InGaF6 (R-3); HSE06; calculated smallest direct band-gap energy Eg,dir 7.07 eV; calculated band gap with SOC 6.98 eV
Th3PuN6 (P-1); r²SCAN; Th 6d orbital occupancy per atom 1.7; VBM-referenced center of mass of the occupied Th 6d partial DOS -2.66 eV; Th 5f orbital occupancy per atom 0.6; VBM-referenced center of mass of the occupied Th 5f partial DOS -1.75 eV; Pu 6d orbital occupancy per atom 1.8; VBM-referenced center of mass of the occupied Pu 6d partial DOS -3.04 eV
Ni2As2O7 (P1); r2SCAN+U; elastic stiffness constant C44 49.8 GPa; elastic stiffness constant C55 60.6 GPa; elastic stiffness constant C66 61.9 GPa; elastic stiffness constant C14 9.0 GPa; elastic stiffness constant C15 -0.5 GPa; elastic stiffness constant C16 8.0 GPa
Cs3ThU2O9 (P3m1); r2SCAN+U; total spin moment (SOC included) 0.94 μB per formula unit
scacchite (MnCl2) (R-3m); r2SCAN+U+rVV10; avg. spin mag. moment per Mn (own + induced) 5 μ_B
Fe5Ge (P-3m1); r²SCAN; average volume per atom 12.0 Å³ per atom
Rh5Zn2InB2 (P4/mbm); r²SCAN; resistivity × MFP, worst axis 29.2 ×10⁻¹⁶ Ω m²
K(H2SeO3)(HSeO3) (P21/c); r2SCAN+rVV10; elastic stiffness constant C11 37.2 GPa; elastic stiffness constant C12 18.5 GPa; elastic stiffness constant C13 15.8 GPa; elastic stiffness constant C22 52.8 GPa; elastic stiffness constant C23 8.6 GPa; elastic stiffness constant C33 32.9 GPa
VCrMn2 (P4/mmm); r²SCAN; resistivity × MFP, worst axis 13.9 ×10⁻¹⁶ Ω m²; spin polarization of the current 95 %
Sc3Ni2Si4 (C2/m); r²SCAN; ΔHf -0.84 eV/atom
La2N (R-3m); r2SCAN+rVV10 (remark: metallic, and in good metals electrons carry most of the heat); K/μ 2.86; longitudinal elastic wave velocity (vl) 3.38 km s⁻¹; transverse sound velocity 1.65 km s⁻¹; mean sound speed 1.85 km s⁻¹; Debye temperature θD 186 K; minimum phonon thermal conductivity 0.42 W/mK
LaCuMg2S4 (Cmcm); r²SCAN; average volume per atom 19.3 Å³ per atom